1. Ti<sub>4</sub>CAs<sub>3</sub> (No. 194), (10-10) slab: DFT (r2SCAN) surface formation energy 1.14 J m-2
2. Mn<sub>17</sub>Fe<sub>12</sub> (No. 217), double counting: fixed, bands: r2scan, kelvin: 600: r2SCAN+DMFT at 600 K with a fixed double counting, paramagnetic, with an assumed rate for phonons DMFT resistivity at 600 K 125 uOhm cm, DFT+DMFT thermopower S(600 K) -5 uV/K
3. ScSbTe (No. 129), (110) slab: DFT (r2SCAN) surface formation energy 0.44 J m-2
4. Li<sub>2</sub>TiO<sub>3</sub> (No. 167): hybrid DFT (HSE06) calculated E<sub>g</sub> (direct) 4.01 eV, density 3.68 g/cm³, E<sub>hull</sub> (compound itself excluded from the hull) 113 meV/atom [measured: Li2TiO3 (β, C2/c): density = 3.412 g/cm³ (ceramic, biphasic sample, nominal 50 mol% Li2TiO3 in Li4SiO4, XRD Rietveld refinement)]
5. TlAuO<sub>2</sub> (No. 74): DFT (r2SCAN) net magnetization 0.00 Bohr magnetons per atom
6. AgAlGe<sub>2</sub>P<sub>4</sub> (No. 121): hybrid DFT (HSE06) calculated E<sub>g</sub> (direct) 0.78 eV, density 4.06 g/cm³, E<sub>hull</sub> (compound itself excluded from the hull) 54 meV/atom
7. GdBiFe<sub>2</sub>O<sub>6</sub> (No. 6), (010) slab: DFT (r2SCAN) surface formation energy 0.65 J m-2
8. AgB<sub>3</sub>O<sub>5</sub> (No. 33), temperature: 300: Boltzmann equation in the hybrid HSE06 direction-averaged lattice thermal conductivity κ<sub>lat</sub> at 300 K from the HSE06 phonon BTE 1.53 W/(m·K), smallest principal value of the HSE06 BTE lattice thermal conductivity tensor at 300 K 1.14 W/(m·K), lattice thermal conductivity anisotropy ratio κ<sub>max</sub>/κ<sub>min</sub> at 300 K (BTE, HSE06) 1.85, average phonon linewidth-to-frequency ratio at 300 K from the Boltzmann transport equation with HSE06 3.40 %, relative weight of the Wigner coherence term in κ<sub>lat</sub> at 300 K (BTE with the HSE06 hybrid functional) 29.01 %